DFT results

## transition state of the gas-phase abstraction Ni(Me-amd)2 + CH3 → Ni(CH3NC(CH2)NCH3)(Me-amd) + CH4, doublet path; Me-amd: N,N'-dimethylacetamidinate
ωB97X-D3(BJ) results
imaginary frequency magnitude: 1741 1/cm
q_Hirshfeld (first reactant fragment): -0.02 e
sum of atomic spin populations over the first reactant: 0.47

## transition state for the gas-phase silylation reaction SnCl2 + SiH2Cl2 → Sn(SiHCl2)Cl + HCl, singlet reaction channel
ωB97X-D3(BJ) results
imaginary frequency magnitude: 882 1/cm
r(Sn–H) for the extra bond linking the two reactants: 2.17 Å
Mayer bond index of the additional Sn–H bond joining the two reactants: 0.13
q_Hirshfeld (first reactant fragment): 0.02 e

## gas-phase protolysis transition state [Al(CH3)2Cl···CH3C(O)OH]‡ leading to Al(CH3C(O)O)(CH3)2 + HCl, singlet reaction channel
ωB97X-D3(BJ) results
imaginary frequency magnitude: 172 1/cm
q_Hirshfeld (first reactant fragment): 0.10 e

## transition state of the gas-phase protolysis MoCp2Cl2 + HCOOH → Mo(HCOO)Cp2Cl + HCl, singlet reaction channel
ωB97X-D3(BJ) results
remark: spin-contaminated
imaginary frequency magnitude: 52 1/cm
q_Hirshfeld (first reactant fragment): 0.15 e
magnitude of the net spin population on the first reactant's atoms: 0.00

## Ta(CH3)3Cl2 + GeH4 → TaH(CH3)2Cl2 + GeH3CH3 ligand-exchange transition state in the gas phase, singlet reaction channel
ωB97X-D3(BJ) results
imaginary frequency magnitude: 324 1/cm
r(Ta–Ge) for the extra bond linking the two reactants: 2.80 Å
Mayer bond index of the additional Ta–Ge bond joining the two reactants: 0.40
q_Hirshfeld (first reactant fragment): -0.11 e

## transition state of the gas-phase addition MoO2(acac)2 + HCHO → Mo(HCOO)(acac)2(OH), triplet path, step 2 of 2; acac: acetylacetonate
ωB97X-D3(BJ) results
imaginary frequency magnitude: 2095 1/cm
q_Hirshfeld (first reactant fragment): 0.02 e
sum of atomic spin populations over the first reactant: 1.26

## transition state for the oxidative addition reaction Ru(CO)4 + H2S → RuH(SH)(CO)4 in the gas phase, singlet reaction channel
ωB97X-D3(BJ) results
imaginary frequency magnitude: 598 1/cm
q_Hirshfeld (first reactant fragment): 0.08 e

## transition state for gas-phase abstraction from Ga(CH3)3 by atomic oxygen to give Ga(CH2)(CH3)2 and OH, triplet pathway
ωB97X-D3(BJ) results
imaginary frequency magnitude: 1535 1/cm
r(Ga–O) for the extra bond linking the two reactants: 1.87 Å
Mayer bond index of the additional Ga–O bond joining the two reactants: 0.86
r(C–O) for the extra bond linking the two reactants: 2.37 Å
Mayer bond index of the additional C–O bond joining the two reactants: 0.14
q_Hirshfeld (first reactant fragment): 0.34 e

## the transition state of the gas-phase ligand exchange Ti(N(CH3)2)3Cp + Si2H6 → TiH(N(CH3)2)2Cp + CH3N(CH3)SiH2SiH3, singlet path
ωB97X-D3(BJ) results
imaginary frequency magnitude: 95 1/cm
q_Hirshfeld (first reactant fragment): 0.21 e

## saddle point for the gas-phase MoCl2F3 + HF → MoClF4 + HCl protonolysis reaction, reaction path with spin multiplicity 2
ωB97X-D3(BJ) results
imaginary frequency magnitude: 680 1/cm
q_Hirshfeld (first reactant fragment): 0.08 e
sum of atomic spin populations over the first reactant: 0.97

## transition state of the gas-phase ligand exchange Ta(N(CH3)2)5 + SiH2Cl2 → TaH(N(CH3)2)4 + SiHCl2N(CH3)2, S = 0 pathway, step 1 of 2
ωB97X-D3(BJ) results
imaginary frequency magnitude: 56 1/cm
q_Hirshfeld (first reactant fragment): 0.01 e

## transition state of the gas-phase oxidative addition Ru(PhEt) + PH3 → RuH(PhEt)(PH2), singlet path; PhEt: ethylbenzene
ωB97X-D3(BJ) results
imaginary frequency magnitude: 163 1/cm
q_Hirshfeld (first reactant fragment): 0.03 e

## transition state of the gas-phase ligand exchange Ti(CH3)CpCl2 + Al(CH3)3 → Ti(CH3)2CpCl + Al(CH3)2Cl, S = 0 pathway, step 1 of 2
ωB97X-D3(BJ) results
imaginary frequency magnitude: 83 1/cm
q_Hirshfeld (first reactant fragment): 0.22 e

## the transition state of the gas-phase ligand exchange Ru(CH2CHCH2)2(cod) + SiH2Cl2 → Ru(CH2CHCH2)(cod)Cl + SiH2ClCH2CHCH2, singlet path; cod: 1,5-cyclooctadiene
ωB97X-D3(BJ) results
imaginary frequency magnitude: 297 1/cm
q_Hirshfeld (first reactant fragment): 0.13 e

## transition state of the gas-phase insertion Ti(N(CH3)2)2Cl2 + SiCl2 → Ti(N(CH3)2)2(SiCl3)Cl, singlet reaction channel
ωB97X-D3(BJ) results
imaginary frequency magnitude: 161 1/cm
q_Hirshfeld (first reactant fragment): 0.10 e

## fifth transition state in the aqueous cleavage of the Si-N bond of Si(NH2)3-N(SiH3)2 (a cluster model of silicon nitride) by water (helped by H3PO4), 3 further explicit waters, etchant at 1 mol/L, associative path; at this point: H transfer
B3LYP-D4/C-PCM results
imaginary frequency magnitude: 255 1/cm

## saddle point for the gas-phase W(OH)3F3 + H2O → W(OH)4F2 + HF protonolysis reaction, singlet reaction channel
ωB97X-D3(BJ) results
imaginary frequency magnitude: 110 1/cm
q_Hirshfeld (first reactant fragment): 0.00 e